At the AM05 level, rhombohedral Mg4ZnS4Se (R3m) shows a computed electronic band gap of 2.23 eV.